Calculated properties

According to PBEsol, Al4AsSbBi2 in P2/m (at 2 GPa) (remark: without LO-TO splitting) has a highest zone-center phonon of 280 cm⁻¹.
According to r2SCAN+D3(BJ)-ATM, R-Nb2O5 in C2/m has a computed smallest direct gap of 3.359 eV. Experimentally, Nb2O5 (orthorhombic, Pbam) has a band gap of 3.5 eV.